First-principles data

At the HSE06 with spin–orbit coupling level, Zr₃Pd₄As₄ (zirconium palladium arsenide) (Pm) shows a thermoelectric power of the undoped crystal along its least conducting principal axis at room temperature of -10 μV K⁻¹, a thermoelectric power of the undoped crystal along its least conducting principal axis at 600 K of -13 μV K⁻¹ and a thermoelectric power of the undoped crystal along its least conducting principal axis at 900 K of -15 μV K⁻¹. According to HSE06 with spin–orbit coupling, HgCdSeS (R3m) has an intrinsic thermopower at room temperature of -653 μV K⁻¹, an intrinsic thermopower at 600 K of -373 μV K⁻¹ and an intrinsic thermopower at 900 K of -258 μV K⁻¹. At the r2SCAN with spin–orbit coupling level, AgO (argentic oxide) (P2₁/c) (remark: The undoped crystal's own electrons and holes change the coefficient by 10 μV/K or more up to 10¹⁹ per cm³ at 300 K, up to 10²⁰ at 600 K and up to 10²¹ at 900 K, and the second set's often at heavier doping and lower temperature too. Those values, of which some even have their sign reversed, hang on the gap, and on giving electrons and holes the same relaxation time. r2SCAN usually makes a gap too narrow. HSE06 gives these bands a gap of 0.84 eV) shows an intrinsic thermopower at room temperature of -166 μV K⁻¹, an intrinsic thermopower at 600 K of -93 μV K⁻¹ and an intrinsic thermopower at 900 K of -65 μV K⁻¹. According to r2SCAN with spin–orbit coupling, SnB₂S₄ (Cccm) has a thermopower S (undoped, a direction, 900 K) of 546 μV K⁻¹, an intrinsic Seebeck coefficient along the b axis at 900 K of 287 μV K⁻¹ and a Seebeck coefficient Sc of the undoped material at 900 K of 173 μV K⁻¹.